Calculated properties

RPBE predicts that a single zinc adatom at an A-type step, with its square microfacet, on Ru(0001) has an energy at the step's foot relative to the terrace of -0.716 eV.

r2SCAN+rVV10 gives a single indium adatom at an A-type step, with its square microfacet, on Al(111) an energy at the step's foot relative to the terrace of -0.590 eV.

DFT-PBEsol predicts that a single Co adatom at an A step (with a square microfacet) of Re(0001) (remark: functionals disagree on its spin) has an energy at the step's foot relative to the terrace of -1.005 eV.